PBEsol on HSE06 geometries predicts that the model's 8 Al atoms bonded to three O and one As in the amorphous Al2O3 in a stack of Al2O3 on the As-terminated (001) face of GaAs (remark: atoms' shifts narrowly missed their lab check; one small model of the interface; the frozen core made Al's shifts 12% off in test molecules) has an average initial-state Al 2p core-level shift relative to the mean binding energy inside the amorphous Al2O3 of 0.12 eV, a minimum initial-state Al 2p core-level shift relative to the mean line inside the amorphous Al2O3 of -0.37 eV and a maximum initial-state Al 2p XPS chemical shift, measured from the mean peak position inside the amorphous Al2O3 of 0.53 eV.